Compound	Symmetry	System	Method	Result
(110)-oriented K2VBr6 surface	C2/m	d_slab = 11.7 Å	r2SCAN+D3(BJ)-ATM	largest on-site spin moment 1.083 μB
In2Al4N3P3	Cm	-	OFR2	DOS near EF (about ±0.4 eV) 0.100 states/eV per atom
(100)-oriented HfTaGe surface	P4/nmm	d_slab = 9.5 Å	r2SCAN+SOC	E_vac − EF 4.26 eV
SnPtS3Te	P3m1	bromine dopant on a sulfur site (site 2 of 3), 1 out of 12	rev-vdW-DF2	DOS near EF (about ±0.4 eV) 0.434 states/eV per atom